Computed values

Formula & Case & Method & Remark & Result \\
\hline
amorphous InGaZnO4 & O atom (neighbours Zn at 1.95 Å (which has 4 O), Zn at 1.97 Å (4 O), In at 2.14 Å (6 O), In at 2.28 Å (6 O)), undefected host, quenched structure no. 2, broadening width 1 eV, energies corrected to reproduce the experimental peak in ZnO & LAK with a full core hole on r2SCAN geometries & such values missed their lab check; a learned potential made the glass & onset of the O K-edge absorption (where the cross-section reaches 0.25 Mb) 531.69 eV; centroid of the O K-edge absorption (over 528 to 548 eV) 538.31 eV; peak energy of the O K-edge absorption (1st of 2 peaks) 533.5 eV; peak energy of the O K-edge absorption (2nd of 2 peaks) 537.3 eV \\
gas-phase formation of AlH(C2H5)(CH3) and Zn(C2H5)(CH3) from AlH(CH3)2 and Zn(C2H5)2 via ligand exchange & - & transition-state theory with Eckart tunneling on PW6B95-D3(BJ)//ωB97X-D3(BJ) & not checked against measurements; part of the path wasn't followed, so the barrier may be higher; overstated, as the saddle lies below the reactants; another path may be far faster & log10 of the rate constant in cm³ molecule⁻¹ s⁻¹ (100 °C, high-pressure limit) -9.9; log10 of the rate constant in cm³ molecule⁻¹ s⁻¹ (200 °C, high-pressure limit) -10.9; log10 of the rate constant in cm³ molecule⁻¹ s⁻¹ (300 °C, high-pressure limit) -11.6; log10 of the rate constant in cm³ molecule⁻¹ s⁻¹ (400 °C, high-pressure limit) -12.1 \\